{"formula": "Hf impurity at the Σ9 (221)[1-10] symmetric tilt grain boundary in body-centered cubic Mo", "case": "Mo substitutional site, 3.2 Å off the boundary plane, 1 solute/0.89 nm²", "xc": "r²SCAN", "remark": "this method missed its lab check", "ΔE_seg (bulk Mo substitutional reference, negative = exothermic segregation) [eV]": -0.01}